Simulation summary

crystal & case & functional & remark & log10 of the prefactor of the reaction from the adsorbed state in s⁻¹ (250 °C) & log10 of the rate constant of the reaction from the adsorbed state in s⁻¹ (250 °C) \\
\hline
non-crystalline SiO2 with 4.1 surface OH groups per square nanometer & reaction [C5H13O2Si]* + Ru(PhEt)(Et-chd) → [C5H13O2Si]Ru(PhEt)* + Et-chd (Ru(PhEt)(Et-chd) = (1-ethyl-1,4-cyclohexadiene)(ethylbenzene)ruthenium) at a full inhibitor layer of trimethoxy(propyl)silane (bound by Si(nPr)(OMe)3 + H* → SiC5H13O2* + CH4O; 2.8 per nm²), less one molecule per cell,, 1.45 nm² supercell, gas pressure 10 Pa & transition-state theory on r2SCAN+rVV10 & not checked against measurements; from a constrained structure, not a true saddle; one patch of a glass that a learned potential made; the constraint may raise the top; the products lie above the transition state; the slab has a lower form; with estimated vibrations & 13.0 & -17.3 \\